Calculated properties

We ran DFT-HSE06 on cubic perovskite KMgH3 and found that its ΔEf is -0.3 eV per atom. We ran r²SCAN+U on Na3Ni2RuO6 [C2/m] and found that its atomic volume is 10 Å³/atom. We ran DFT-r2SCAN on PbNbS3 [Pc] and found that its magnetic moment per atom is 0.0 Bohr magnetons per atom. When CsInI3 [Pnma] is calculated with r²SCAN+rVV10, the calculated band gap Eg is 0.0 eV. We ran DFT-r2SCAN on LuAu [Pnma] and found that its mass per unit volume is 13.85 g/cm3, its decomposition energy ΔEd (compound minus competing phases) is 12 meV atom⁻¹, its cohesion energy is 4.80 eV per atom and its density of states at the Fermi energy is 0.78 per eV per atom. We ran r²SCAN+U+rVV10 on Pb2MnNbO6 [P1] and found that its ΔEf is -2.1 eV per atom. When Rb2US4 [I4/mmm] is calculated with r²SCAN+rVV10, the mass per unit volume is 4.11 g/cm3, the decomposition energy ΔEd (compound minus competing phases) is 25 meV atom⁻¹ and the cohesion energy is 4.34 eV per atom. We ran DFT-PBE on In6WO12 [R-3] and found that its mass per unit volume is 7.28 g/cm3, its decomposition energy ΔEd (compound minus competing phases) is 27 meV atom⁻¹ and its cohesion energy is 4.80 eV per atom. When SrBe2CrN4 [P31c] (compare: mixture) is calculated with DFT (LDA), the calculated Kohn–Sham gap in the local-density approximation (LDA) is 0.92 eV. When Hf4Ta2O13 [C2] is calculated with DFT-HSE06, the atomic volume is 11 Å³/atom. When Cr2Os3O10 [P42/mnm] is calculated with r²SCAN+U, the atomic volume is 10 Å³/atom. We ran r²SCAN+rVV10 on Ga2SO2F4(SO4)2 [Cm] and found that its bulk elastic modulus is 36 GPa. We ran DFT-r2SCAN on Li3V3O8 [C2] (nonmagnetic calculation) and found that its calculated direct band gap is 0.20 eV. When Sr2Au6Cd11 [R-3m] is calculated with DFT-r2SCAN, the ΔEf is -0.3 eV per atom. When AgAsSe2 [P21/c] is calculated with DFT-r2SCAN, the ΔEf is -0.1 eV per atom. Experiment gives AgAsSe2 (phase not stated) a formation enthalpy of -54.4 kJ/mol (298 K, EMF). We ran DFT-r2SCAN on V5SiB2 [I4/mcm] and found that its mass per unit volume is 5.71 g/cm3, its decomposition energy ΔEd (compound minus competing phases) is -41 meV atom⁻¹, its cohesion energy is 5.81 eV per atom and its density of states at the Fermi energy is 0.42 per eV per atom. We ran DFT-PBE on CuInBr4 [I-4] and found that its decomposition energy ΔEd (compound minus competing phases) is -12 meV atom⁻¹. We ran r²SCAN+rVV10 on CaThN2 [I41/amd] and found that its atomic volume is 17 Å³/atom. We ran DFT-PBE on ScIrZn2 [F-43m] and found that its ΔEf is -0.4 eV per atom. When V4C2N [C2/c] is calculated with DFT-r2SCAN, the ΔEf is -0.8 eV per atom. When Cs2NaIrF6 [Fm-3m] is calculated with DD-r²SCANH with spin-orbit coupling, the calculated band gap Eg is 7.2 eV. We ran DFT-PBE on Mg(OH)2 [Pmn21] and found that its calculated band gap Eg is 4.3 eV. We ran DFT-r2SCAN on HfAuAl [P-6m2] and found that its atomic volume is 18 Å³/atom. We ran r²SCAN+rVV10 on Cs2K3AgAs2 [P63/mmc] and found that its calculated direct band gap is 0.73 eV.